First-principles data

[HSE06] Y3TaO7 (Cmcm), (011) surface, ending in O over 2 O, from the bulk band edges: IP = 7.0 eV
[r²SCAN] Sr7Hf(BO3)6 (R-3, No. 148), (10-11) face, Sr-terminated, with O beneath, from the bulk band edges: IP = 4.9 eV
[HSE06] Lu2Si2O7 (P21/c), (010) surface, ending in O over O and Lu, from the bulk band edges: IP = 8.4 eV
[HSE06] Ni3(BO3)2 kotoite, (010) face, O-terminated, with half a plane of B, 2 O and 3 Ni beneath, from the bulk band edges: IP = 9.0 eV